DFT-PBEsol gives a (0001) film of Ir4Co (about 11 Å thick ({111} on the underlying cubic axes), with Rh for the outermost Ir) an average nearest-neighbour interatomic distance of 2.599 Å, a geometric thickness (center to center of the outermost atoms) of 8.406 Å and a substituent–host nearest-neighbor distance in the film of 2.671 Å.

DFT-r2SCAN predicts that the (11-20) surface of KRhSe2 (R-3m) (7.7 Å film) has an average nearest-neighbour interatomic distance of 2.629 Å, a slab thickness between the outermost nuclei of 6.770 Å and a minimum nearest-neighbour distance of 2.373 Å.

DFT-HSE06 gives the (100) surface plane of Sn2CdBeAs4 (I-4) (8.7 Å film) an average nearest-neighbour interatomic distance of 2.439 Å, a slab thickness between the outermost nuclei of 8.213 Å and a minimum nearest-neighbour distance of 2.253 Å.

DFT-PBEsol gives a (110) film of Y3Au2Zn (about 13 Å thick, with Cu for the outermost Au) an average nearest-neighbour interatomic distance of 2.922 Å, a geometric thickness (center to center of the outermost atoms) of 10.01 Å and a substituent–host nearest-neighbor distance in the film of 2.830 Å.

DFT-r2SCAN predicts that the (001) surface plane of Sn2Ni8Sb (Immm) (10.9 Å film) has an average nearest-neighbour interatomic distance of 2.507 Å, a slab thickness between the outermost nuclei of 9.168 Å and a minimum nearest-neighbour distance of 2.478 Å.

r²SCAN+rVV10 gives a sheet of GeSe (R-3m) (4 layers) an average nearest-neighbour interatomic distance of 2.545 Å, a geometric thickness (center to center of the outermost atoms) of 12.37 Å and an average layer-to-layer distance of 3.677 Å.

DFT-r2SCAN predicts that the (10-10) surface plane of In2ScN3 (P-3m1) (5.6 Å film) has an average nearest-neighbour interatomic distance of 2.129 Å, a slab thickness between the outermost nuclei of 4.363 Å and a minimum nearest-neighbour distance of 2.060 Å.

DFT-HSE06 predicts that the (11-20) surface of CsAcTe2 (R-3m) (4.8 Å film) has an average nearest-neighbour interatomic distance of 3.341 Å, a slab thickness between the outermost nuclei of 2.795 Å and a minimum nearest-neighbour distance of 3.168 Å.

DFT-PBEsol predicts that the (110) surface of Co5Pd (P4/mmm) (3.6 Å film) has an average nearest-neighbour interatomic distance of 2.335 Å, a slab thickness between the outermost nuclei of 1.998 Å and a minimum nearest-neighbour distance of 2.286 Å.

DFT-r2SCAN predicts that the (010) surface plane of AuLiP2 (C2/m) (4.8 Å film) has an average nearest-neighbour interatomic distance of 2.320 Å, a slab thickness between the outermost nuclei of 3.259 Å and a minimum nearest-neighbour distance of 2.228 Å.

DFT-PBEsol gives the (10-11) surface plane of Al3Fe8 (R-3m) (10.3 Å film) an average nearest-neighbour interatomic distance of 2.380 Å, a slab thickness between the outermost nuclei of 9.827 Å and a minimum nearest-neighbour distance of 2.306 Å.

DFT-r2SCAN predicts that the (101) surface plane of In4PdY5 (P4/mmm) (10.3 Å film) has an average nearest-neighbour interatomic distance of 3.052 Å, a slab thickness between the outermost nuclei of 9.844 Å and a minimum nearest-neighbour distance of 2.740 Å.

DFT-PBEsol gives a thin (11-20)-oriented layer of Y2CF2 (about 7 Å thick (on the ordered crystal's own axes), with Lu for the outermost Y) an average nearest-neighbour interatomic distance of 2.238 Å, a geometric thickness (center to center of the outermost atoms) of 5.522 Å and a substituent–host nearest-neighbor distance in the film of 2.172 Å.

DFT-HSE06 predicts that the (11-20) surface plane of BiKSe2 (R3m) (4.2 Å film) has an average nearest-neighbour interatomic distance of 2.780 Å, a slab thickness between the outermost nuclei of 2.090 Å and a minimum nearest-neighbour distance of 2.630 Å.

DFT-PBEsol gives a thin (101)-oriented layer of SnV8 (about 12 Å thick ({310} on the underlying cubic axes), with Pb for the outermost Sn) an average nearest-neighbour interatomic distance of 2.426 Å, a geometric thickness (center to center of the outermost atoms) of 9.980 Å and a substituent–host nearest-neighbor distance in the film of 2.782 Å.

DFT-HSE06 gives the (010) surface of Pb5STe4 (C2/m) (4.5 Å film) an average nearest-neighbour interatomic distance of 2.930 Å, a slab thickness between the outermost nuclei of 2.560 Å and a minimum nearest-neighbour distance of 2.699 Å.

DFT-HSE06 gives the (11-20) surface of Na2Li2CaBi2 (R-3m) (9.9 Å film) an average nearest-neighbour interatomic distance of 2.980 Å, a slab thickness between the outermost nuclei of 7.876 Å and a minimum nearest-neighbour distance of 2.797 Å.

DFT-r2SCAN gives the (001) surface plane of SnPdS (P213) (6.1 Å film) an average nearest-neighbour interatomic distance of 2.393 Å, a slab thickness between the outermost nuclei of 4.012 Å and a minimum nearest-neighbour distance of 2.327 Å.

DFT-r2SCAN gives the (100) surface of TiNb4Ge3 (I4/mcm) (10.1 Å film) an average nearest-neighbour interatomic distance of 2.619 Å, a slab thickness between the outermost nuclei of 9.225 Å and a minimum nearest-neighbour distance of 2.527 Å.

DFT-PBEsol predicts that a thin (101)-oriented layer of AlAg6 (about 9 Å thick ({771} on the underlying cubic axes), with Cu for the outermost Ag) has an average nearest-neighbour interatomic distance of 2.669 Å, a geometric thickness (center to center of the outermost atoms) of 7.404 Å and a substituent–host nearest-neighbor distance in the film of 2.433 Å.

DFT-PBEsol predicts that the (100) surface of Nb3AsP2 (Fdd2) (7.1 Å film) has an average nearest-neighbour interatomic distance of 2.472 Å, a slab thickness between the outermost nuclei of 6.304 Å and a minimum nearest-neighbour distance of 2.377 Å.

DFT-r2SCAN predicts that the (100) surface plane of NiAs-type SnIr (P63/mmc) (10.0 Å film) has an average nearest-neighbour interatomic distance of 2.640 Å, a slab thickness between the outermost nuclei of 7.924 Å and a minimum nearest-neighbour distance of 2.605 Å.

DFT-PBEsol gives the (111) surface of Pu3Ga (Pm-3m) (7.7 Å film) (remark: not the ground state) an average nearest-neighbour interatomic distance of 3.075 Å, a slab thickness between the outermost nuclei of 5.135 Å and a minimum nearest-neighbour distance of 3.053 Å.

DFT-PBEsol predicts that the (010) surface of Ba2CaMoO6 (C2/m) (11.7 Å film) has an average nearest-neighbour interatomic distance of 2.099 Å, a slab thickness between the outermost nuclei of 11.16 Å and a minimum nearest-neighbour distance of 1.782 Å.

DFT-PBEsol gives a thin (100)-oriented layer of NiIrSrSb2 (about 11 Å thick (on the ordered crystal's own axes), with Rh for the outermost Ir) an average nearest-neighbour interatomic distance of 2.656 Å, a geometric thickness (center to center of the outermost atoms) of 9.684 Å and a substituent–host nearest-neighbor distance in the film of 2.538 Å.

DFT-PBEsol gives the (010) surface plane of Ru2Cr (Pnma) (4.0 Å film) an average nearest-neighbour interatomic distance of 2.365 Å, a slab thickness between the outermost nuclei of 2.185 Å and a minimum nearest-neighbour distance of 2.262 Å.

DFT-r2SCAN predicts that the (010) surface plane of ZnCaBa (C2/m) (8.8 Å film) has an average nearest-neighbour interatomic distance of 3.020 Å, a slab thickness between the outermost nuclei of 7.257 Å and a minimum nearest-neighbour distance of 2.459 Å.

DFT-r2SCAN predicts that the (010) surface plane of Ti4HfN5 (Immm) (8.6 Å film) has an average nearest-neighbour interatomic distance of 2.080 Å, a slab thickness between the outermost nuclei of 6.625 Å and a minimum nearest-neighbour distance of 1.991 Å.

DFT-PBEsol predicts that the (010) surface plane of Ge4S2SeTe (P21/m) (3.9 Å film) has an average nearest-neighbour interatomic distance of 2.486 Å, a slab thickness between the outermost nuclei of 2.345 Å and a minimum nearest-neighbour distance of 2.403 Å.

DFT-HSE06 gives the (010) surface plane of Al3GaP2Sb2 (Cm) (10.3 Å film) an average nearest-neighbour interatomic distance of 2.422 Å, a slab thickness between the outermost nuclei of 8.992 Å and a minimum nearest-neighbour distance of 2.307 Å.

DFT-r2SCAN gives the (001) surface plane of IrLi2Na2O4 (C2/m) (6.0 Å film) an average nearest-neighbour interatomic distance of 1.985 Å, a slab thickness between the outermost nuclei of 4.349 Å and a minimum nearest-neighbour distance of 1.825 Å.

DFT-r2SCAN gives the (110) surface of InNiSb (F-43m) (10.9 Å film) an average nearest-neighbour interatomic distance of 2.618 Å, a slab thickness between the outermost nuclei of 9.006 Å and a minimum nearest-neighbour distance of 2.525 Å.